{"compound": "ScMnCu4", "space_group": "#216", "method": "r2SCAN", "first-neighbor distance r(Cu–Cu) [Å]": 2.44, "nearest-neighbour bond length d(Mn–Cu) [Å]": 2.87, "nearest-neighbour bond length d(Sc–Cu) [Å]": 2.87}